Compound, Symmetry, Case, Method, Remark, A_iso(²⁵Mg) [MHz], Anisotropic ²⁵Mg hyperfine coupling constant b (A∥ = a + 2b) [MHz]
MgO, "Fm-3m, No. 225", "Tc_Mg, charge +2, spin 3/2, about Oh symmetry, nucleus: Mg with 6 O at 2.05 to 2.15 Å, 3.04 Å from the atom with the most spin, mean of 12 alike", PBEsol on HSE06 geometries, the isotropic part lacks core polarization, -0.83, -0.17